DFT results

Formula & Symmetry & System & Theory & Remark & Result \\
\hline
Ag₃Cu₇(110) & P4/mmm & t_film = 4.0 Å & PET-MAD-S 1.6 (machine-learned potential) & - & surface energy 1.4 J/m² \\
MgLu₂TiO₆ & P2₁/c & - & HSE06 & - & volume 11 Å³ per atom \\
UCo₂Si₂ & Fmmm & - & PBEsol & - & lattice constant a 5.419 Å; lattice constant b 5.424 Å; lattice constant c 9.481 Å \\
CoMnS₃(010) & P2₁/m & t_film = 8.2 Å & PET-OMat-S (machine-learned potential) & - & surface energy 0.7 J/m² \\
UPt(112̄0) & R3̄m & t_film = 5.7 Å & LDA & - & surface energy 2.0 J/m² \\
Ir8Co & I4/mmm & (100) surface, 16.1 Å film & r2SCAN & - & magnetic moment 0.3 μB per atom \\
Au₄InPbSb₂ & Fmmm & - & PET-OMat-S (machine-learned potential) & - & volume 25 Å³ per atom \\
SnGe₂Si₅ & Amm2 & C-for-Sn substitution, substituted fraction x = 1/4 & HSE06 & doubtful: it includes the strain energy of another functional's geometry & substitution energy 0.9 eV \\
Zr₃Mn₃Ge₂Si(101̄0) & P6̄2m & t_film = 17.0 Å & HSEsol & doubtful & work function 3.6 eV \\
Zr2PdGe2 & C2/m & Sn substituting for Ge (next to 1 Ge, 3 Pd and 5 Zr), 1 in 12 & PBEsol & - & density of states within about 0.4 eV of the Fermi level 0.509 states/eV per atom \\
Sr₂ZnPAs(100) & P2₁/m & t_film = 14.1 Å & HSE06 & - & mean distance to the nearest neighbour 2.603 Å; distance between the film's outermost nuclei 12.08 Å; shortest distance between two atoms 2.275 Å \\
rock-salt TaC & Fm-3m & Sc substituting for Ta, 1 in 27 & mBEEF & - & substitution energy -1.3 eV \\
Fe₇Ga₃ & C2/m & - & PBEsol & - & lowest optical phonon at the zone centre (negative if imaginary) 95.20 cm⁻¹ \\
NdIrSi₃(100) & I4mm & t_film = 6.3 Å & PBEsol & - & mean distance to the nearest neighbour 2.492 Å; distance between the film's outermost nuclei 4.328 Å; shortest distance between two atoms 2.300 Å \\
Ba₂OHI & C2/m & - & r2SCAN+D3(BJ)-ATM & - & electron effective mass 1.17 electron masses \\
Ti₂Zn₅Si(100) & Pbam & t_film = 10.9 Å & PBEsol & - & density of states within about 0.2 eV of the Fermi level 0.622 states/eV per atom \\
Ag₂Cu₃Al₂ & R3m & - & BEEF-vdW & - & density of states within about 0.4 eV of the Fermi level 0.306 states/eV per atom \\
MnIn2SnO6 & R3 & neutral Mn interstitial, 40-atom cell, from the pure elements & HSE06 & doubtful: it includes the strain energy of another functional's geometry & formation energy 3.6 eV \\
Zr₈CO₃ & C2/m & - & r2SCAN & - & lattice constant a 10.48 Å; lattice constant b 6.585 Å; lattice constant c 7.737 Å \\
Ga₄Al₂PAs₅ & Pm & neutral Ga vacancy defect (site 2 of 4), 24 atoms per supercell & PBEsol & doubtful & net spin moment of the cell 0.170 μB; largest spin moment on one atom 0.026 μB \\
Pt₄Ni₃PdAu₄Ga₄ & I4mm & - & HSE06 & - & computed band gap 0.0 eV \\
Pt₃Cu₂Al₁₀ & C2/m & neutral Al on the Pt site (site 1 of 2), pure-element reservoirs, 45-atom supercell & PBEsol & doubtful & formation energy 2.8 eV \\
FeAuSb₄ & P2₁/c & - & PBEsol & - & shortest distance between two atoms 2.473 Å \\
BaIrNiSi2 & I-4m2 & - & r2SCAN+rVV10 & - & density of states within about 0.2 eV of the Fermi level 0.485 states/eV per atom \\